DFT results

r2SCAN+D3(BJ) gives Cu2 Ge1 O4 (C2/c) (+2.4% uniaxial strain along [100]) a net magnetic moment of 0.00 μB/atom. r²SCAN gives scheelite SrWO4 (I41/a) (-1.6% uniaxial strain along [110]) a lattice constant c of 11.99 Å, a density of 6.371 g/cm³, a mean distance to the nearest neighbour of 1.916 Å, a shortest distance from Sr to its first shell of neighbours of 2.575 Å, a longest distance from Sr to its first shell of neighbours of 2.624 Å and a mean transverse strain of 0.488 %. In experiments on unstrained SrWO4 (scheelite type, I41/a), a = 5.4, c = 11.91 Å. In experiments on unstrained SrWO4 (scheelite, I41/a), the density is 6.354 g/cm³. r²SCAN gives the Rh-Ni-Mg compound RhNi2Mg3 (P4/mmm) a density of states within about 0.2 eV of the Fermi level of 0.366 states/eV per atom. CHGNet 0.3.0 (machine-learned potential) predicts that the Nb-Pd compound Nb2Pd (P4/nmm) (at 2 GPa) has a lowest optical phonon at the zone centre (negative if imaginary) of 70.65 cm⁻¹.